Q: What does HISS give for the (10-10) surface of Sc2Zn2O5 [P-3m1] (8.3 Å film)?
A: The calculated band gap is 4.30 eV.

Task: estimate the MS-B86bl result for the cesium rubidium silver selenide CsRbAg6Se4 [Cm].
Answer: calculated band gap 0.33 eV

Task: estimate the HSE06 result for the (11-20) facet of Zn3HgS3Te [P3m1] (4.0 Å film).
Answer: calculated band gap 3.33 eV

Task: estimate the HSE06 result for intermetallic SrAu3 [R-3m].
Answer: calculated band gap 0.00 eV

Q: What does HSE06+D3(BJ) give for Hg2SeS [P21/m]?
A: The calculated band gap is 2.06 eV.

Q: What does HSE06 give for the (010) facet of scandium bismuth sulfide Sc3BiS6 [P21/m] (3.8 Å film)?
A: The calculated band gap is 3.12 eV.

Q: What does r²SCAN give for a film with its surfaces parallel to the (11-20) planes of rubidium palladium fluoride RbPdF6 (about 8 Å thick (on the ordered crystal's own axes))?
A: The calculated band gap is 0.00 eV.

Q: What does PBEsol give for intermetallic Sr4MgIn3 [R-3m]?
A: The calculated band gap is 0.00 eV.

Q: What does vdW-DF give for the (101) facet of intermetallic Sc3Co2Zn [P4/mmm] (11.8 Å film)?
A: The calculated band gap is 0.00 eV.

Q: What does HSE06 give for the (10-10) facet of hafnium tin germanide Hf6Sn2Ge [P-62m] (13.1 Å film)?
A: The calculated band gap is 0.00 eV.

Q: What does HSE06 give for V5MnRu4 [P4/mmm]?
A: The calculated band gap is 0.00 eV.

Task: estimate the PBEsol result for the (100) facet of cobalt nickel silicide CoNi2Si6 [C2/m] (5.7 Å film).
Answer: calculated band gap 0.00 eV